Calculated properties

DFT-r2SCAN gives LaGaHf2O6 (space group Pmc21) a magnetic moment of 0.00 μB per atom.

vdW-DF-cx predicts that CoRhBi2 (space group Pmm2) has a magnetic moment of 0.00 μB per atom.

DFT-r2SCAN gives Li3WO4(OH) (space group P-1) a magnetic moment of 0.00 μB per atom.

DFT-r2SCAN predicts that V6InSn (space group Pm-3) has a magnetic moment of 0.00 μB per atom.

DFT-HSE06 gives Ba4CoFeN4 (space group P21/m) (remark: the magnetic order is undecided) a magnetic moment of 0.00 μB per atom.

r²SCAN+rVV10 predicts that Nb3Rh2As2 (space group P-3) (remark: the magnetic order is undecided) has a magnetic moment of 0.01 μB per atom.

DFT-r2SCAN predicts that Li2CoN (space group Immm) has a magnetic moment of 0.00 μB per atom.

r²SCAN+U gives CoRh3O6 (space group I41/amd) (remark: the magnetic order is undecided) a magnetic moment of 0.00 μB per atom.

DFT-r2SCAN predicts that Y4Rh6PtGe6 (space group Im-3m) has a magnetic moment of 0.00 μB per atom.

r²SCAN+rVV10 predicts that Pt2SnVSe6 (space group P1) has a magnetic moment of 0.00 μB per atom.

r²SCAN+rVV10 gives GeSiS (space group P2221) a magnetic moment of 0.00 μB per atom.

DFT-r2SCAN predicts that Y2TaO5 (space group C2/m) has a magnetic moment of 0.00 μB per atom.

DFT-r2SCAN predicts that SrPtAs2O5 (space group C2/c) has a magnetic moment of 0.00 μB per atom.

r²SCAN+rVV10 gives Rh2SiSe5 (space group Pnnm) a magnetic moment of 0.00 μB per atom.

DFT-r2SCAN predicts that TiNi5Ge (space group P63/mmc) has a magnetic moment of 0.00 μB per atom.

r²SCAN+rVV10 gives Ni2GaAlS5 (space group P-3m1) (remark: the magnetic order is undecided) a magnetic moment of 0.22 μB per atom.

DFT-PBEsol gives Fe2Be (space group Cmcm) a magnetic moment of 1.27 μB per atom.

DFT-r2SCAN predicts that Zn2InN (space group P21/m) has a magnetic moment of 0.00 μB per atom.

DFT-r2SCAN predicts that CsFeMoO5 (space group P212121) has a magnetic moment of 0.00 μB per atom.

DFT-r2SCAN gives YNbF6 (space group P21/m) a magnetic moment of 0.00 μB per atom.

DFT-r2SCAN gives MnHf2TaN5 (space group Cmc21) a magnetic moment of 0.00 μB per atom.

DFT-r2SCAN predicts that FeAlSi (space group Cmce) has a magnetic moment of 0.00 μB per atom.

r²SCAN+rVV10 predicts that YBe[BO3(OH)](OH) (space group P21/c) has a magnetic moment of 0.00 μB per atom.

DFT-r2SCAN gives Ti3W5Ru2 (space group P4/mmm) a magnetic moment of 0.00 μB per atom.

DFT-HSE06 gives La2Tc3O9 (space group C2/c) a magnetic moment of 0.00 μB per atom.

r²SCAN+rVV10 predicts that Al(NO3)2F (space group R-3) has a magnetic moment of 0.00 μB per atom.

r²SCAN+rVV10 gives BaInBi (space group P3m1) a magnetic moment of 0.00 μB per atom.

r²SCAN+rVV10 predicts that VSbF8 (space group Imm2) (remark: the magnetic order is undecided) has a magnetic moment of 0.20 μB per atom.

DFT-r2SCAN predicts that HfMo2Mn (space group P3m1) has a magnetic moment of 0.30 μB per atom.

DFT-r2SCAN predicts that MgNb2Si (space group P42/mmc) has a magnetic moment of 0.00 μB per atom.

DFT-r2SCAN gives Ra2Ge (space group Fm-3m) a magnetic moment of 0.00 μB per atom.

DFT-r2SCAN predicts that CaNb4Pd2 (space group P42/mnm) has a magnetic moment of 0.00 μB per atom.